Calculated properties

With LDA, we obtain for a two-dimensional crystal of TaSn₂S₂Se₄ (space group No. 12) (2 layers thick) a work function of 5.6 eV. With HSE, we obtain for the (010) surface of VWAsP (space group Pmn21) (11.4 Å film) a work function of 4.8 eV. With GGA-PBEsol, we obtain for a (100) slab of BaCuGe₃ (space group No. 107) (t_film = 4.5 Å) a work function of 3.7 eV. With LDA, we obtain for a (110) slab of Pd₂Au₂Ag₃ (space group No. 12) (t_film = 7.3 Å) a work function of 5.3 eV. Calculations on a (110) slab of HfTi₂Sb (space group No. 63) (t_film = 7.6 Å) with r²SCAN yield a work function of 3.6 eV. With WC, we obtain for the (110) surface of TiVZn4 (space group P4/mmm) (5.8 Å film) a work function of 3.5 eV. Calculations on a (10-10) slab of triberyllium dinitride (Be₃N₂) (thickness of about 7 Å, with substitution of the outermost Be by Mn) with GGA-PBEsol yield a work function of 3.9 eV. Calculations on a (10-10) slab of UPt₃ (space group No. 194) (t_film = 9.8 Å) with MVS (remark: doubtful) yield a work function of 3.5 eV. Calculations on the (11-20) surface of LaIrNi2 (space group R3m) (6.3 Å film) with GGA-PBEsol yield a work function of 3.8 eV. Calculations on a two-dimensional crystal of Hf₂SiAsTe₂ (space group No. 115) (2 layers thick) with r2SCAN+D3(BJ) yield a work function of 4.5 eV. Calculations on a (11-20) slab of ZrTa₂WC₄ (space group No. 160) (t_film = 7.9 Å) with r2SCAN+D3(BJ)-ATM yield a work function of 3.8 eV. Calculations on a (101) slab of Mg₂NbPd₃ (space group No. 123) (t_film = 14.1 Å) with optB86b-vdW yield a work function of 4.1 eV.